First-principles data

Pb2HfTiO6 [I4mm], at 2.5 GPa by HSE03 → theoretical minimum vertical band gap 3.589 eV